Ca-doped polar orthorhombic HfO2 (Pca2₁) with Ca on 3.12% of cation sites and charge-compensating vacancies on 1.56% of O sites, uniform cation-plane-crossing switching path through Pbcm (oxygen crosses), (111) film, ε_biax = 0%, one quasirandom Hf31CaO63 cell | HSE06 on r²SCAN+rVV10 geometries | computed E_gap (at the transition state): 4.97 eV
amorphous In-Zn oxide (In:Zn = 1:3), H atom (neighbours Zn at 1.76 Å (which has 3 O), In at 1.85 Å (5 O); nearest O at 2.54 and 2.71 Å) at an O vacancy holding two H (charge +2; as one H on metal and a hydroxyl; the missing O was bonded to 3 In and 1 Zn; nearest metals Zn at 2.1 Å, In at 2.1 Å, In at 2.2 Å, In at 2.7 Å and Zn at 2.8 Å) | LAK on r²SCAN geometries (remark: such values missed their lab check, which had only other elements; a learned potential made the glass) | nuclear quadrupole coupling constant C_Q of ²H: 0.053 MHz | asymmetry parameter of the nuclear quadrupole interaction: 0.48
c-Si, substitutional Y atom, charge 0, spin 1/2, about C1 symmetry, nucleus: Y with 6 Si at 2.70 to 3.31 Å, part of the defect, 2.8 Å from the atom with the most spin | HSE06 hybrid DFT (remark: sensitive to the k-mesh; the isotropic part lacks core polarization) | isotropic hyperfine constant a of yttrium-89: -0.53 MHz | anisotropic ⁸⁹Y hyperfine parameter b (A∥ = a + 2b): -6.40 MHz
a-InGaZnO4 obtained at a quenching rate of 3 K ps⁻¹, O atom (bonded to 2 In and 2 Zn at 2.02 to 2.20 Å), quenched structure 3, no defects | r2SCAN meta-GGA (remark: such values missed their lab check; a learned potential made the glass) | C_Q(¹⁷O): 1.43 MHz | asymmetry parameter of the nuclear quadrupole interaction: 0.51
a-SiO2 slab with 4.1 surface OH per nm², reaction O-[C3H9Si]* + HfCp(OMe)3 → O-Hf(C5H5)(OMe)2* + [C3H9Si]OMe (HfCp(OMe)3 = (cyclopentadienyl)trimethoxohafnium) at a full inhibitor layer of (dimethylamino)trimethylsilane (bound by SiMe3(NMe2) + H* → SiC3H9* + C2H7N; 2.8 per nm²), A = 1.45 nm², P = 10 Pa | transition-state theory on optB88-vdW//r²SCAN+rVV10 (remark: not checked against measurements; one patch of a glass that a learned potential made; the slab has a lower form; with estimated vibrations) | log10 k_fwd (k_fwd in s⁻¹, adsorbed reactant) at 250 °C: -8.5
Sc adatom on pristine freestanding monolayer h-BN | r²SCAN+rVV10 (remark: this method missed its lab check) | E_b at the lowest-energy site, relative to the free atom (positive = bound): 0.65 eV | saddle-point energy for passing through, measured from the free-atom limit: 4.57 eV | E_f at the lowest-energy site (μ_Sc = bulk Sc): 3.55 eV | energy of the penetration transition state referenced to bulk Sc: 8.77 eV
pristine β-Si3N4(0001), band of the symmetric C-H stretch of CH2 bonded to C and N (one mode per cell) at the reacting site after the step Hf(NEtMe)4 → Hf(NEtMe)3* + NEtMe*, computational cell 1.5 nm² in area | rev-vdW-DF2 (remark: the product may have lower forms) | avg. bond length (stretching bonds): 1.116 Å
NiAl (space group Pm-3m, no. 221), N bound to the Al vacancy, N with 2 Ni and 3 Al neighbors, one Ni having left its site to become an antisite on the Al sublattice, including vacancy formation, N and Al chemical potentials from gaseous N2 and pure Al | r²SCAN+rVV10 on rescaled r²SCAN geometries (remark: not checked against measurements) | E_sol (no ZPE): 2.55 eV | ZPE-corrected solution energy (ZPE from r2SCAN): 2.58 eV
CsCl-type ScRu, grain-boundary-free, perfectly rough surfaces (p = 0), orientationally averaged | r²SCAN + a Boltzmann size-effect model (remark: not checked against measurements; its bulk resistivity comes from a calculation that missed its lab check) | square-wire resistivity at 295 K and 5 nm linewidth: 21.0 μΩ-cm | square-wire resistivity at 295 K and 10 nm linewidth: 13.8 μΩ-cm | square-wire resistivity at 295 K and 20 nm linewidth: 10.1 μΩ-cm | square-wire resistivity at 295 K and 50 nm linewidth: 7.96 μΩ-cm
Ge (Fd-3m) substitutionally doped with 1.4×10²¹ cm⁻³ N (3.12 at.%), periodically doped with neutral impurities, r2SCAN cell parameters from before doping, excluding SOC, CB edge read at the L point | TASK on r²SCAN geometries (remark: not checked against measurements; the band edge that is followed isn't the host's outermost in this method) | computed undoped host band gap: 0.786 eV
vacuum-separated ZrO2 (101) slab containing 8 cation planes and constructed from the non-centrosymmetric orthorhombic structure (space group Pca2_1), slab at -1.5% equibiaxial strain, polar axis along [001], coverage of 1 OH⁻ (positive face) and 1 H⁺ (negative face) per 36 Å² | HSE06 on r²SCAN+rVV10 geometries (remark: not checked against measurements; rough, as the bare film leaves this phase) | ΔE per surface charge pair added by H2O uptake, vs. the bare slab (negative if favorable): -2.661 eV
gas-phase dissociative ionization e⁻ + nOctSH → CH3CH2CH2CH2CH2CH2CH2CH2⁺ (rearranged) + SH + 2 e⁻, parent molecule: 1-octanethiol | ωB97M-V//ωB97X-D3(BJ) (remark: not checked against measurements) | 0 K thermochemical threshold energy: 9.89 eV
HF-induced Si–H bond breaking in the silicon model cluster SiH(SiH3)2–H in water, 3 added explicit waters, c(etchant) = 1 mol/L, along the associative path | B3LYP-D4/C-PCM (remark: this method missed its lab check) | ΔG at 25 °C from the lower to the upper of the two points defining the ωB97M-V barrier: 98.0 kJ mol⁻¹
H interstitial in amorphous In-Ga-Zn-O (In:Ga:Zn = 3:2:1), -1 charge state, H–In bond lengths 1.85 Å and 1.89 Å, shortest H···O distance 2.43 Å | r2SCAN meta-GGA (remark: a learned potential made the glass; this method's wavenumbers just missed their lab check) | highest harmonic wavenumber of H: 1538 1/cm | Bader charge on H: -0.45 e
rutile-phase TiO2 with 1 substitutional Ge on the Ti sublattice per 8-formula-unit supercell, (001)-oriented film under -2% biaxial strain, space group C2/m, axes of the ideal rutile cell with a ≤ b, single domain, 0 K, constant strain | r²SCAN+rVV10 with PBEsol's Born charges and ε∞ (remark: this method missed its lab check; undoped rutile TiO2 comes out much too soft) | effective dielectric constant perpendicular to the film plane over a ±1 MV/cm field range: 128 | field-induced polarization perpendicular to the film at 1 MV/cm: 11.22 μC cm⁻² | stored energy density at an out-of-plane field of 1 MV/cm: 5.53 J/cm³
YPt2Sn (space group P63/mmc, no. 194), r2SCAN-optimized geometry | r²SCAN + Boltzmann transport with a constant mean free path (remark: not checked against measurements) | transverse orbital magnetoresistance Δρ/ρ at Bλ = 100 T nm (averaged over three axes): 1.3 % | transverse orbital magnetoresistance Δρ/ρ at Bλ = 1000 T nm (averaged over three axes): 34 % | orbital Δρ/ρ (B ∥ I, three-axis average, Bℓ = 100 T nm): 0.93 % | orbital Δρ/ρ (B ∥ I, three-axis average, Bℓ = 1000 T nm): 25 %